Relaxed structures from a DFT study of COOH adsorbed on Ru(0001) precovered with 1.9 (MeCp) per nm²

They can include metastable forms and reference structures, such as a clean host or a free molecule. Learned potentials proposed many of the starting structures, and made any amorphous part.

A slab (C19H22O2Ru100), relaxed in rev-vdW-DF2 with the first 50 atoms held:
143
Lattice="13.5531 0 0 -6.7765 11.7373 0 0 0 22.5" pbc="T T F"
Ru 0 1.565 6
Ru 2.711 1.565 6
Ru 5.421 1.565 6
Ru 8.132 1.565 6
Ru 10.842 1.565 6
Ru -1.355 3.912 6
Ru 1.355 3.912 6
Ru 4.066 3.912 6
Ru 6.777 3.912 6
Ru 9.487 3.912 6
Ru -2.711 6.26 6
Ru 0 6.26 6
Ru 2.711 6.26 6
Ru 5.421 6.26 6
Ru 8.132 6.26 6
Ru -4.066 8.607 6
Ru -1.355 8.607 6
Ru 1.355 8.607 6
Ru 4.066 8.607 6
Ru 6.776 8.607 6
Ru -5.421 10.955 6
Ru -2.711 10.955 6
Ru 0 10.955 6
Ru 2.711 10.955 6
Ru 5.421 10.955 6
Ru 1.355 0.782 8.138
Ru 4.066 0.782 8.138
Ru 6.777 0.782 8.138
Ru 9.487 0.782 8.138
Ru 12.198 0.782 8.138
Ru 0 3.13 8.138
Ru 2.711 3.13 8.138
Ru 5.421 3.13 8.138
Ru 8.132 3.13 8.138
Ru 10.843 3.13 8.138
Ru -1.355 5.477 8.138
Ru 1.355 5.477 8.138
Ru 4.066 5.477 8.138
Ru 6.777 5.477 8.138
Ru 9.487 5.477 8.138
Ru -2.711 7.825 8.138
Ru 0 7.825 8.138
Ru 2.711 7.825 8.138
Ru 5.421 7.825 8.138
Ru 8.132 7.825 8.138
Ru -4.066 10.172 8.138
Ru -1.355 10.172 8.138
Ru 1.355 10.172 8.138
Ru 4.066 10.172 8.138
Ru 6.777 10.172 8.138
Ru -2.709 10.954 10.241
Ru 0 1.562 10.285
Ru 2.703 1.563 10.27
Ru 5.418 1.57 10.28
Ru 8.142 1.564 10.262
Ru 10.84 1.559 10.273
Ru -1.362 3.916 10.272
Ru 1.352 3.919 10.265
Ru 4.061 3.918 10.285
Ru 6.774 3.924 10.274
Ru 9.486 3.912 10.266
Ru -2.72 6.261 10.258
Ru -0.008 6.257 10.268
Ru 2.713 6.265 10.273
Ru 5.42 6.263 10.263
Ru 8.132 6.263 10.268
Ru -4.065 8.61 10.292
Ru -1.357 8.595 10.275
Ru 1.357 8.606 10.293
Ru 4.066 8.6 10.279
Ru 6.782 8.613 10.274
Ru -5.418 10.959 10.27
Ru 0.006 10.96 10.274
Ru 2.716 10.957 10.268
Ru 5.419 10.96 10.261
Ru 6.779 0.767 12.342
Ru 12.185 0.774 12.326
Ru -0.025 3.106 12.31
Ru 2.71 3.141 12.318
Ru 5.396 3.133 12.314
Ru 10.87 3.146 12.319
Ru 9.523 5.482 12.331
Ru -2.715 7.798 12.334
Ru 2.688 7.848 12.327
Ru 8.165 7.813 12.336
Ru -0.016 7.862 12.329
Ru -1.336 10.136 12.32
Ru 1.37 10.139 12.326
Ru 4.078 10.18 12.324
Ru 6.75 10.205 12.317
Ru 1.33 0.796 12.447
Ru 4.045 0.785 12.351
Ru 8.169 3.126 12.371
Ru -1.335 5.486 12.433
Ru 1.344 5.474 12.352
Ru 4.081 5.478 12.417
Ru 6.779 5.471 12.371
Ru 5.426 7.856 12.373
Ru -4.066 10.155 12.386
Ru 9.503 0.776 12.453
C -0.488 5.545 14.276
C 7.087 2.146 14.416
O 0.768 5.509 14.45
C 6.443 6.975 14.435
C -3.178 10.984 14.434
C 8.563 0.33 14.535
C 3.587 0.711 14.462
C 7.138 0.694 14.464
C 8.436 2.678 14.492
C 4.801 5.3 14.529
C 6.263 5.532 14.48
C 4.141 6.578 14.501
C 5.157 7.65 14.513
C -4.536 10.491 14.495
C -5.419 11.677 14.547
C 2.168 1.125 14.555
C 9.362 1.522 14.593
H 6.2 2.716 14.712
H 2.267 3.301 14.755
H 7.375 7.458 14.753
H -2.319 10.388 14.759
H 3.125 6.732 14.876
H 2.12 11.106 14.931
H 6.372 0.094 14.958
H 4.348 1.261 15.024
H 8.668 3.614 15.006
H 4.358 4.421 15
H 6.964 4.902 15.033
H 4.037 9.432 15.025
H -4.792 9.549 14.984
H -6.419 11.648 14.984
H 11.245 2.503 15.057
H -2.149 5.676 15.117
H 11.271 0.734 15.245
C 1.782 2.417 15.218
H 0.696 2.593 15.177
H 5.8 9.6 15.191
C 4.959 8.903 15.326
C 10.646 1.631 15.373
O -1.214 5.619 15.415
H 2.095 2.405 16.28
H 10.42 1.75 16.449
H 4.876 8.658 16.402

A slab (C19H22O2Ru100), relaxed in rev-vdW-DF2 with the first 50 atoms held:
143
Lattice="13.5531 0 0 -6.7765 11.7373 0 0 0 22.5" pbc="T T F"
Ru 0 1.565 6
Ru 2.711 1.565 6
Ru 5.421 1.565 6
Ru 8.132 1.565 6
Ru 10.842 1.565 6
Ru -1.355 3.912 6
Ru 1.355 3.912 6
Ru 4.066 3.912 6
Ru 6.777 3.912 6
Ru 9.487 3.912 6
Ru -2.711 6.26 6
Ru 0 6.26 6
Ru 2.711 6.26 6
Ru 5.421 6.26 6
Ru 8.132 6.26 6
Ru -4.066 8.607 6
Ru -1.355 8.607 6
Ru 1.355 8.607 6
Ru 4.066 8.607 6
Ru 6.776 8.607 6
Ru -5.421 10.955 6
Ru -2.711 10.955 6
Ru 0 10.955 6
Ru 2.711 10.955 6
Ru 5.421 10.955 6
Ru 1.355 0.782 8.138
Ru 4.066 0.782 8.138
Ru 6.777 0.782 8.138
Ru 9.487 0.782 8.138
Ru 12.198 0.782 8.138
Ru 0 3.13 8.138
Ru 2.711 3.13 8.138
Ru 5.421 3.13 8.138
Ru 8.132 3.13 8.138
Ru 10.843 3.13 8.138
Ru -1.355 5.477 8.138
Ru 1.355 5.477 8.138
Ru 4.066 5.477 8.138
Ru 6.777 5.477 8.138
Ru 9.487 5.477 8.138
Ru -2.711 7.825 8.138
Ru 0 7.825 8.138
Ru 2.711 7.825 8.138
Ru 5.421 7.825 8.138
Ru 8.132 7.825 8.138
Ru -4.066 10.172 8.138
Ru -1.355 10.172 8.138
Ru 1.355 10.172 8.138
Ru 4.066 10.172 8.138
Ru 6.777 10.172 8.138
Ru 5.424 1.546 10.247
Ru 2.721 1.565 10.245
Ru 0.001 1.57 10.264
Ru 8.125 1.567 10.277
Ru 10.849 1.569 10.272
Ru -1.356 3.916 10.276
Ru 1.357 3.909 10.277
Ru 4.065 3.901 10.282
Ru 6.783 3.904 10.258
Ru 9.487 3.913 10.281
Ru -2.712 6.266 10.273
Ru -0.003 6.265 10.273
Ru 2.711 6.265 10.301
Ru 5.412 6.266 10.281
Ru 8.13 6.264 10.253
Ru -4.056 8.605 10.263
Ru -1.358 8.606 10.281
Ru 1.353 8.61 10.268
Ru 4.055 8.61 10.255
Ru 6.778 8.617 10.266
Ru 2.708 10.948 10.269
Ru -5.42 10.954 10.288
Ru -2.707 10.95 10.268
Ru 0.005 10.953 10.286
Ru 5.422 10.964 10.282
Ru 4.106 0.757 12.321
Ru 6.78 0.784 12.34
Ru 9.472 0.806 12.326
Ru 12.179 0.817 12.325
Ru 8.145 3.088 12.332
Ru 10.817 3.11 12.317
Ru -1.344 5.489 12.313
Ru 1.323 5.509 12.324
Ru 6.803 5.481 12.303
Ru 0.013 7.823 12.33
Ru 5.408 7.824 12.345
Ru 8.144 7.83 12.343
Ru -4.058 10.188 12.321
Ru -1.333 10.191 12.331
Ru 1.31 10.186 12.334
Ru 6.795 10.178 12.326
Ru 1.348 0.772 12.368
Ru 2.684 3.12 12.37
Ru 5.442 3.133 12.385
Ru 4.085 5.444 12.356
Ru 9.491 5.452 12.407
Ru -2.688 7.835 12.442
Ru 2.708 7.828 12.429
Ru 4.062 10.212 12.362
Ru -0.032 3.154 12.455
C 5.304 3.908 14.238
C 2.26 1.68 14.431
O 4.662 4.981 14.449
C 5.178 9.313 14.407
C 0.933 1.087 14.471
C -0.027 2.213 14.525
C 2.143 3.13 14.479
C 10.074 5.761 14.509
C 8.676 6.114 14.454
C 8.551 7.582 14.452
C 3.468 7.711 14.532
C 4.936 7.884 14.463
C 2.87 9.015 14.519
C 3.921 10.044 14.509
C 0.703 3.451 14.572
C -2.707 7.024 14.55
C -3.63 8.122 14.55
H 6.135 9.771 14.697
H -3.952 10.271 14.736
H 3.163 1.153 14.753
H 7.883 5.458 14.824
H 1.862 9.228 14.885
H 0.741 0.142 14.985
H -1.025 2.114 14.957
H 6.315 2.546 15.029
H 2.876 3.745 15.006
H 10.432 4.835 14.962
H 0.726 5.587 14.987
H 3.012 6.835 14.992
H -1.713 7.093 14.996
H 5.609 7.186 14.964
H 7.751 8.059 15.028
H 9.648 0.123 15.058
H 11.419 0.233 15.163
C -3.376 9.447 15.213
H -2.314 9.728 15.184
O 5.838 3.345 15.349
C 0.248 4.658 15.348
H -0.84 4.795 15.28
C 3.785 11.302 15.325
H -3.709 9.404 16.268
H 0.518 4.535 16.414
H 3.736 11.059 16.404

A slab (C19H22O2Ru100), relaxed in rev-vdW-DF2 with the first 50 atoms held:
143
Lattice="13.5531 0 0 -6.7765 11.7373 0 0 0 22.5" pbc="T T F"
Ru 0 1.565 6
Ru 2.711 1.565 6
Ru 5.421 1.565 6
Ru 8.132 1.565 6
Ru 10.842 1.565 6
Ru -1.355 3.912 6
Ru 1.355 3.912 6
Ru 4.066 3.912 6
Ru 6.777 3.912 6
Ru 9.487 3.912 6
Ru -2.711 6.26 6
Ru 0 6.26 6
Ru 2.711 6.26 6
Ru 5.421 6.26 6
Ru 8.132 6.26 6
Ru -4.066 8.607 6
Ru -1.355 8.607 6
Ru 1.355 8.607 6
Ru 4.066 8.607 6
Ru 6.776 8.607 6
Ru -5.421 10.955 6
Ru -2.711 10.955 6
Ru 0 10.955 6
Ru 2.711 10.955 6
Ru 5.421 10.955 6
Ru 1.355 0.782 8.138
Ru 4.066 0.782 8.138
Ru 6.777 0.782 8.138
Ru 9.487 0.782 8.138
Ru 12.198 0.782 8.138
Ru 0 3.13 8.138
Ru 2.711 3.13 8.138
Ru 5.421 3.13 8.138
Ru 8.132 3.13 8.138
Ru 10.843 3.13 8.138
Ru -1.355 5.477 8.138
Ru 1.355 5.477 8.138
Ru 4.066 5.477 8.138
Ru 6.777 5.477 8.138
Ru 9.487 5.477 8.138
Ru -2.711 7.825 8.138
Ru 0 7.825 8.138
Ru 2.711 7.825 8.138
Ru 5.421 7.825 8.138
Ru 8.132 7.825 8.138
Ru -4.066 10.172 8.138
Ru -1.355 10.172 8.138
Ru 1.355 10.172 8.138
Ru 4.066 10.172 8.138
Ru 6.777 10.172 8.138
Ru 0.009 1.571 10.27
Ru 2.722 1.563 10.288
Ru 5.411 1.574 10.257
Ru 8.128 1.571 10.285
Ru 10.849 1.562 10.29
Ru -1.36 3.916 10.265
Ru 1.355 3.912 10.275
Ru 4.077 3.908 10.279
Ru 6.779 3.919 10.255
Ru 9.488 3.913 10.28
Ru 2.723 6.246 10.258
Ru -2.717 6.259 10.256
Ru 0.007 6.269 10.272
Ru 5.419 6.254 10.284
Ru 8.135 6.254 10.282
Ru -4.065 8.603 10.269
Ru -1.349 8.609 10.273
Ru 1.37 8.605 10.279
Ru 4.068 8.601 10.26
Ru 6.768 8.609 10.284
Ru -2.709 10.944 10.262
Ru 2.711 10.949 10.27
Ru -5.421 10.957 10.269
Ru -0.002 10.956 10.284
Ru 5.42 10.959 10.26
Ru 1.373 0.811 12.333
Ru 6.787 0.785 12.328
Ru 9.482 0.811 12.315
Ru 0.023 3.146 12.322
Ru 8.144 3.15 12.329
Ru 10.817 3.104 12.326
Ru 2.671 3.154 12.323
Ru 1.389 5.445 12.32
Ru 4.067 5.499 12.342
Ru 6.758 5.498 12.334
Ru -0.001 7.833 12.323
Ru 5.42 7.771 12.34
Ru 8.108 7.819 12.315
Ru -4.065 10.17 12.317
Ru -1.387 10.162 12.323
Ru 4.048 0.786 12.396
Ru 12.21 0.804 12.398
Ru 5.423 3.139 12.445
Ru -1.333 5.459 12.359
Ru 9.48 5.475 12.438
Ru -2.733 7.84 12.379
Ru 2.681 7.819 12.409
Ru 1.357 10.15 12.358
Ru 4.083 10.195 12.389
Ru 6.8 10.169 12.35
C 2.074 8.401 14.246
C 5.386 0.293 14.43
C -1.623 6.922 14.423
O 1.423 9.479 14.438
C 13.202 0.082 14.454
C 11.798 0.403 14.523
C 6.675 0.971 14.456
C 4.325 1.277 14.508
C 6.387 2.408 14.501
C 10.513 5.065 14.508
C -1.617 5.461 14.492
C 9.685 6.238 14.549
C -2.983 7.421 14.5
C 5.246 9.802 14.464
C 6.605 10.359 14.479
C 4.275 10.865 14.513
C 4.962 2.621 14.58
H -1.508 10.985 14.739
H 0.436 0.764 14.796
H -0.759 7.514 14.75
H 5.039 8.784 14.807
H 7.554 0.526 14.928
H 7.111 3.139 14.874
H 10.197 4.092 14.896
H 3.388 1.076 15.034
H 11.411 1.305 15
H 8.694 6.261 15.003
H -3.228 8.351 15.015
H 3.291 10.751 14.97
H -0.579 3.65 15.083
H 3.286 3.875 15.137
H 2.813 6.897 15.073
H 7.747 8.647 15.14
H -4.878 10.168 15.078
H 0.412 5.122 15.164
C -0.602 4.726 15.332
H 4.875 4.664 15.291
C 7.689 9.733 15.32
C 4.341 3.711 15.416
O 2.339 7.703 15.379
H -0.841 4.828 16.408
H 7.495 9.895 16.398
H 4.372 3.428 16.485

A slab (C19H22O2Ru100), relaxed in rev-vdW-DF2 with the first 50 atoms held:
143
Lattice="13.5531 0 0 -6.7765 11.7373 0 0 0 22.5" pbc="T T F"
Ru 0 1.565 6
Ru 2.711 1.565 6
Ru 5.421 1.565 6
Ru 8.132 1.565 6
Ru 10.842 1.565 6
Ru -1.355 3.912 6
Ru 1.355 3.912 6
Ru 4.066 3.912 6
Ru 6.777 3.912 6
Ru 9.487 3.912 6
Ru -2.711 6.26 6
Ru 0 6.26 6
Ru 2.711 6.26 6
Ru 5.421 6.26 6
Ru 8.132 6.26 6
Ru -4.066 8.607 6
Ru -1.355 8.607 6
Ru 1.355 8.607 6
Ru 4.066 8.607 6
Ru 6.776 8.607 6
Ru -5.421 10.955 6
Ru -2.711 10.955 6
Ru 0 10.955 6
Ru 2.711 10.955 6
Ru 5.421 10.955 6
Ru 1.355 0.782 8.138
Ru 4.066 0.782 8.138
Ru 6.777 0.782 8.138
Ru 9.487 0.782 8.138
Ru 12.198 0.782 8.138
Ru 0 3.13 8.138
Ru 2.711 3.13 8.138
Ru 5.421 3.13 8.138
Ru 8.132 3.13 8.138
Ru 10.843 3.13 8.138
Ru -1.355 5.477 8.138
Ru 1.355 5.477 8.138
Ru 4.066 5.477 8.138
Ru 6.777 5.477 8.138
Ru 9.487 5.477 8.138
Ru -2.711 7.825 8.138
Ru 0 7.825 8.138
Ru 2.711 7.825 8.138
Ru 5.421 7.825 8.138
Ru 8.132 7.825 8.138
Ru -4.066 10.172 8.138
Ru -1.355 10.172 8.138
Ru 1.355 10.172 8.138
Ru 4.066 10.172 8.138
Ru 6.777 10.172 8.138
Ru -0.006 1.565 10.256
Ru 2.717 1.574 10.273
Ru 5.433 1.552 10.259
Ru 8.13 1.563 10.281
Ru 10.848 1.561 10.284
Ru -1.353 3.909 10.27
Ru 1.361 3.917 10.273
Ru 4.08 3.913 10.279
Ru 6.78 3.904 10.259
Ru 9.479 3.913 10.285
Ru -2.711 6.264 10.269
Ru 0 6.257 10.265
Ru 2.71 6.271 10.286
Ru 5.422 6.257 10.272
Ru 8.132 6.263 10.259
Ru -4.056 8.612 10.27
Ru -1.35 8.604 10.278
Ru 1.348 8.613 10.258
Ru 4.07 8.614 10.279
Ru 6.785 8.604 10.29
Ru 0.01 10.947 10.279
Ru -5.425 10.958 10.266
Ru -2.712 10.954 10.277
Ru 2.717 10.96 10.259
Ru 5.425 10.956 10.28
Ru 4.099 0.749 12.319
Ru 6.771 0.805 12.338
Ru 9.475 0.807 12.332
Ru 2.711 3.136 12.322
Ru 8.131 3.073 12.342
Ru 10.821 3.125 12.316
Ru -1.35 5.479 12.316
Ru 1.322 5.476 12.313
Ru 5.419 7.847 12.318
Ru -2.691 7.851 12.332
Ru 6.752 10.145 12.328
Ru -4.043 10.184 12.324
Ru -1.401 10.186 12.324
Ru 4.091 10.182 12.337
Ru 1.379 0.765 12.358
Ru 12.19 0.778 12.436
Ru -0.022 3.145 12.383
Ru 5.391 3.125 12.408
Ru 4.061 5.463 12.357
Ru 6.792 5.497 12.383
Ru 9.511 5.473 12.351
Ru -0.01 7.819 12.442
Ru 2.715 7.825 12.351
Ru 8.144 7.843 12.401
Ru 1.349 10.194 12.38
C 4.767 3.694 14.242
C 1.086 2.23 14.427
O 4.114 4.771 14.434
C 2.469 9.202 14.419
C 13.242 0.358 14.504
C 1.107 0.769 14.492
C 12.4 1.522 14.55
C -0.279 2.715 14.504
C 7.971 5.086 14.457
C 9.319 5.665 14.482
C 6.981 6.133 14.508
C 9.116 7.122 14.466
C 7.708 7.42 14.526
C 0.917 7.451 14.531
C 2.357 7.757 14.479
C 0.186 8.689 14.528
C 1.149 9.822 14.508
H 3.377 9.737 14.727
H 1.942 2.832 14.756
H 7.78 4.062 14.792
H -3.662 7.815 14.812
H 0.534 6.52 14.949
H 3.107 7.116 14.947
H 6.16 11.117 14.885
H 11.411 1.532 15.009
H -0.534 3.641 15.021
H 6.001 6.004 14.967
H 7.303 8.316 14.999
H -0.804 8.803 14.974
H 5.505 2.189 15.07
H 10.481 3.965 15.138
H -2.162 5.498 15.081
H -4.62 10.701 15.077
H 8.469 0.052 15.236
H 3.14 0.44 15.158
H -0.058 11.488 15.174
C 2.128 0.04 15.327
C 10.411 5.05 15.321
O 5.026 2.992 15.375
C 0.919 11.023 15.393
H 1.892 0.138 16.404
H 10.214 5.205 16.399
H 0.929 10.725 16.459
